Calculated properties

bare (101) surface of anatase TiO2, surface Ti atom (bonded to 5 O, and to O of the adsorbate; 0.8 Å below the adsorbate-free surface's top heavy atom) beside intact adsorbed O3, θ = 0.86 nm⁻² | r²SCAN ΔSCF on r²SCAN+rVV10 geometries (remark: its calibration, in a metal, may not carry over; less sure for a transition metal in a compound) | Ti 2p3/2 binding energy (referenced to the vacuum level of the adsorbate-free surface, calibrated to one measured line): 463.36 eV
pristine C54 TiSi2(001), surface Ti atom (bonded to 8 Si, and to O of the adsorbate; level with the adsorbate-free surface's top heavy atom; one of 2 alike) beside intact adsorbed SO2, θ = 0.64 nm⁻² | PBEsol ΔSCF on r²SCAN+rVV10 geometries (remark: its lab check passed, but had no case like this; the thin slab distorts; the surface is metastable, as it has a lower form; its calibration, in a metal, may not carry over; at best metastable, as a reacted form is lower) | binding energy of the Ti 2p3/2 photoemission line (zero at the Fermi level, calibrated using one measured line): 453.87 eV
clean TiN(100) surface, surface Ti atom (bonded to 5 N, and to S of the adsorbate; level with the adsorbate-free surface's top heavy atom) beside intact adsorbed COS, θ = 0.86 nm⁻² | PBEsol ΔSCF on r²SCAN+rVV10 geometries (remark: its lab check passed, but had no case like this; its calibration, in a metal, may not carry over) | binding energy of the Ti 2p3/2 photoemission line (zero at the Fermi level, calibrated using one measured line): 454.82 eV